compound, symmetry, system, functional, remark, result
LaNiAl2, No. 63, -, GGA-PBEsol, -, lowest zone-centre optic mode frequency (negative when imaginary) 83.37 cm-1; electron-phonon coupling strength λ 0.393; average distance an electron travels between collisions at 300 K 5.982 nm
CaGa4P4S, No. 160, -, PET-MAD-S 1.6 (machine-learned potential), without LO-TO splitting, ω_max(Γ) 393 cm-1
BiPTe2Br2, No. 6, -, AFQMC, -, cohesive energy E_c 2.553 eV per atom
MoSi2-type Au2Al, -, +1% (001) biaxial strain, SOGGA, -, density of states N(E) averaged over approximately E_F ± 0.2 eV 0.248 states/eV per atom; average Fermi velocity 11.27 10⁵ m/s; strain-induced change in total energy 1.600 meV/atom; avg. in-plane stress (+ = tension) 1.585 GPa